When magnesium silicon nitride in P-6m2, #187 (on the lattice of MgGeN2) is calculated with DFT-PBE, the calculated bandgap energy is 0.00 eV. In experiments on unstrained MgSiN2 (Pna21), the band gap is 5.6 eV (X-ray emission and absorption).